compound	symmetry	case	method	remark	result
SrLaNiRuO6	Pc	(11-1) surface	DFT (r2SCAN)	may be polar	surface energy 1.48 J/m²
Ba$_{2}$GaSbS$_{5}$	Pnma	-	r2SCAN+rVV10	-	energy of formation -1.53 eV per atom